ScB$_{2}$N$_{3}$ [No. 63] by DFT (LDA) -> calculated smallest direct gap 0.339 eV